First-principles data

[r2SCAN meta-GGA] Cd7SnS2Se6 in P1, neutral Cd vacancy (site 5 of 7), 32-atom cell: calculated gap between filled and empty levels = 0.000 eV